Calculated properties

amorphous SiO$_{2}$ film surface with an areal OH density of 4.1/nm², H2 adsorbed on a full inhibitor layer of dichlorodimethylsilane (bound by SiMe2Cl2 + H* → SiC2H6Cl* + HCl; 2.8 per nm²), 1.45 nm² cell; optB88-vdW//r2SCAN+rVV10 (remark: r2SCAN+rVV10 missed its lab check on layers' densities and losses; one patch of a glass that a learned potential made; the slab has a lower form); molecular ΔE$_{ads}$ (negative for binding): -0.11 eV
amino-functionalized HfO$_{2}$(001) (monoclinic phase, μ-NH$_{2}$ coverage 3.8/nm², μ-OH coverage 3.8/nm²), reaction Mo(CO)6 → MoC6O6* (in which its C bonds to the surface's O), 1.06 nm² cell, gas at 10 Pa; transition-state theory on r2SCAN+rVV10 (remark: this method missed its lab check on sticking probabilities; the product can fall back, so it assumes a further step that takes 1 s; the slab has a lower form; with estimated vibrations); base-10 logarithm of the per-site net rate in s⁻¹ at 150 °C, assuming no competing reactions: -10.4; base-10 logarithm of the per-site net rate in s⁻¹ at 250 °C, assuming no competing reactions: -11.2; base-10 logarithm of the per-site net rate in s⁻¹ at 350 °C, assuming no competing reactions: -11.7; base-10 logarithm of the per-site net rate in s⁻¹ at 450 °C, assuming no competing reactions: -12.1
a-Si$_{3}$N$_{4}$ surface bearing 4.3 NH$_{2}$ groups and 4.3 NH groups per nm², reaction N-H* + Hf(NMe2)4 → N-Hf(NMe2)3* + HNMe2 (Hf(NMe2)4 = tetrakis(dimethylamido)hafnium) at a full inhibitor layer of phenol (bound by phenol → C6H5O* + H*; 1.7 per nm²), less one molecule per cell,, 1.16 nm² cell; HSE06-D3(BJ)//r2SCAN+rVV10 (remark: not checked against measurements; its edge-sharing tetrahedra may be unusually reactive; one patch of a glass that a learned potential made; the slab has a lower form); transition-state energy relative to the separated reactants: -0.81 eV; activation barrier from the adsorbed state: 0.42 eV; transition-state energy difference between the inhibited and uninhibited surfaces (inhibited − uninhibited, each at its best site): 0.12 eV; ΔE, separated reactants → adsorbed products: -1.44 eV; reaction energy from the separated reactants to the separated products: -1.32 eV
clean copper (100) surface, reaction [C4H9S]* + Ru(EtCp)2 → EtCp* + [C4H9S]Ru(EtCp) (Ru(EtCp)2 = bis(ethylcyclopentadienyl)ruthenium) at a full inhibitor layer of butanethiol (bound by BuSH → C4H9S* + ½ H2; 5.9 per nm²), less one molecule per cell,, 1.01 nm² cell, gas at 10 Pa; transition-state theory on r2SCAN+rVV10 (remark: not checked against measurements; a higher saddle may lie on the way; an inhibitor lifts off the surface, over an unknown barrier; crowded by its periodic images; from a constrained structure, not a true saddle; includes a rearrangement of the surface; the reference layer relaxed to a lower form; the separated products may be too high; the top may be a constrained point on the way into the layer; with estimated vibrations); base-10 logarithm of the per-site net rate in s⁻¹ at 150 °C, assuming no competing reactions: -34.0; base-10 logarithm of the per-site net rate in s⁻¹ at 250 °C, assuming no competing reactions: -27.2; base-10 logarithm of the per-site net rate in s⁻¹ at 350 °C, assuming no competing reactions: -22.8
bare TiN(100) surface, reaction CCTBA → Co2(CO)5(C6H10)* + CO* (CCTBA = dicobalt hexacarbonyl tert-butylacetylene) at a full inhibitor layer of aniline (bound by aniline → C6H6N* + ½ H2; 4.5 per nm²), less one molecule per cell,, 1.78 nm² cell; r2SCAN+rVV10; length of the reacting Co–C bond in the transition-state structure: 2.70 Å; length of the reacting Co–Ti bond in the transition-state structure: 3.25 Å; length of the reacting C–Ti bond in the transition-state structure: 2.19 Å
amorphous RuO$_{2}$ film on Ru(0001) bearing 3.8 OH/nm² (model of the native oxide on Ru), reaction [C4H9S]* + Ru(EtCp)2 → EtCp* + [C4H9S]Ru(EtCp) (Ru(EtCp)2 = bis(ethylcyclopentadienyl)ruthenium) at a full inhibitor layer of butanethiol (bound by BuSH + OH* → C4H9S* + H2O; 3.8 per nm²), less one molecule per cell,, 1.57 nm² cell, gas at 10 Pa; transition-state theory on r2SCAN+rVV10 (remark: not checked against measurements; from a constrained structure, not a true saddle; its electronic state is in doubt; one patch of a glass that a learned potential made; the reference layer relaxed to a lower form; with estimated vibrations); log10 of the reactive uptake coefficient at 250 °C: -30.5
bare W(110), reaction C2H5S2* → C2H5S* + S* at a full inhibitor layer of 1,2-ethanedithiol (bound by ethanedithiol → C2H5S2* + ½ H2; 3.4 per nm²), 1.48 nm² cell; optB88-vdW//r2SCAN+rVV10 (remark: r2SCAN+rVV10 missed its lab check on layers' densities and losses; the products may lie far above their lowest places); ΔE$_{rxn}$ (adsorbed products): -0.71 eV
amorphous MoO$_{3}$ with 4.1 OH/nm² (model of the native oxide on Mo), reaction O-[C3H9Si]* + MoCl5 → O-MoCl4* + [C3H9Si]Cl at a full inhibitor layer of (dimethylamino)trimethylsilane (bound by SiMe3(NMe2) + H* → SiC3H9* + C2H7N; 2.7 per nm²), less one molecule per cell,, 1.46 nm² cell; optB88-vdW//r2SCAN+rVV10 (remark: not checked against measurements; may be too low, as electrons probably enter the slab's coarsely sampled conduction band; one patch of a glass that a learned potential made); transition-state energy relative to the separated reactants: 1.55 eV; activation barrier from the adsorbed state: 2.91 eV
amorphous Al$_{2}$O$_{3}$ film surface with an areal OH density of 7.2/nm², reaction O-H* + WF6 → O-WF5* + HF at a full inhibitor layer of (dimethylamino)trimethylsilane (bound by SiMe3(NMe2) + H* → SiC3H9* + C2H7N; 2.7 per nm²), 1.11 nm² cell, gas at 10 Pa; transition-state theory on rev-vdW-DF2//r2SCAN+rVV10 (remark: not checked against measurements; one patch of a glass that a learned potential made; the slab has a lower form; with estimated vibrations); base-10 logarithm of the per-site net rate in s⁻¹ at 250 °C, assuming no competing reactions: -13.6; base-10 logarithm of the per-site net rate in s⁻¹ at 400 °C, assuming no competing reactions: -10.7; base-10 logarithm of the per-site net rate in s⁻¹ at 550 °C, assuming no competing reactions: -8.9
(110) face of molybdenum with a half monolayer of atomic oxygen adsorbed in threefold hollow positions (2×1 periodicity), bis(ethylcyclopentadienyl)ruthenium adsorbed on a full inhibitor layer of (dimethylamino)trimethylsilane (bound by SiMe3(NMe2) → SiC3H9* + C2H6N*; 1.1 per nm²), 1.82 nm² cell, gas at 10 Pa; transition-state theory on optB88-vdW//r2SCAN+rVV10 (remark: not checked against measurements; with estimated vibrations); log10 of the fractional coverage of physisorbed or chemisorbed intact molecules in equilibrium with the gas at 250 °C, not counting reactions: -4.7
clean ruthenium (0001) surface, reaction C7H5O* + H2 → benzaldehyde + H* at a full inhibitor layer of benzaldehyde (bound by benzaldehyde → C7H5O* + ½ H2; 2.5 per nm²), 1.57 nm² cell, gas at 10 Pa; transition-state theory on rev-vdW-DF2//r2SCAN+rVV10 (remark: r2SCAN+rVV10 missed its lab check on layers' densities and losses; includes a rearrangement of the surface; the loss may only thin the layer); base-10 logarithm of the per-site net rate in s⁻¹ at 150 °C, assuming no competing reactions: -17.7; base-10 logarithm of the per-site net rate in s⁻¹ at 250 °C, assuming no competing reactions: -12.5; base-10 logarithm of the per-site net rate in s⁻¹ at 350 °C, assuming no competing reactions: -9.1; base-10 logarithm of the per-site net rate in s⁻¹ at 450 °C, assuming no competing reactions: -6.6